Within WC, Sc2Te2S (C2/c, monoclinic) (remark: doubtful: it includes the strain energy of another functional's geometry) is found to have a ΔHf of -1.40 eV per atom. HfAu2In (P4/mmm) was studied in SevenNet-l3i5 (machine-learned potential) (remark: doubtful: it relaxed to a cell whose proportions differ from the given one's by over 8%), where its ΔHf equals -0.39 eV per atom. RbCs2NbO4 (I-42m) was studied in DFT (LDA) (remark: doubtful: it includes the strain energy of another functional's geometry), where its ΔHf equals -2.34 eV per atom. KGaH4 (F-43m) was studied in DFT-HSE06, where its ΔHf equals -0.18 eV per atom. Within DFT-PBEsol, Mg5ZnSe (P4/mmm) is found to have a ΔHf of -0.16 eV per atom. Within DFT-HSE06, CaCuAgSi2 (I-4m2, tetragonal) (remark: doubtful: it includes the strain energy of another functional's geometry) is found to have a ΔHf of -0.29 eV per atom. Within r²SCAN+SOC, Sr2Cd4AlInSi2 (C2, monoclinic) is found to have a ΔHf of -0.29 eV per atom. Ag2HgSiSeTe3 (Cm) was studied in SG4, where its ΔHf equals -0.08 eV per atom. ordered In0.25Ga0.75P (P3m1, trigonal) was studied in DFT-PBEsol, where its ΔHf equals -0.32 eV per atom. TaCo3 (I4/mmm) was studied in DFT-r2SCAN, where its ΔHf equals -0.05 eV per atom. Within DFT-PBEsol, MgAu2GeO4 (I-4, tetragonal) is found to have a ΔHf of -1.01 eV per atom. Within DFT-r2SCAN, HfVB4 (Pmma, orthorhombic) (2/2 SL) is found to have a ΔHf of -0.84 eV per atom.